{"formula": "Br-modified Al(110) (6.7 Br nm⁻² added to the bare surface)", "case": "recoil ejection of Al from the surface, kick along the outward normal to the Al atom, which has 7 Al-Al and 2 Al-Br bonds to the surface and lies 2.24 Å below the highest atom, 0.90 nm² cell at 0 K, one trajectory after a recoil of 9.541 eV, the departing fragment being the kicked atoms with any ligands that hung on them, less any that have broken away", "xc": "r2SCAN molecular dynamics", "maximum restoring force on the departing fragment [eV/Å]": 8.50, "height of the departing fragment above its starting position at the greatest restoring force [Å]": 1.24}